rhombohedral Sb2Te3 in R-3m, Li on Sb's site | HSE06 hybrid DFT | d_min(Li–Te), q = -2 2.90 Å | off-center distance of the Li dopant, charge state -2 0.04 Å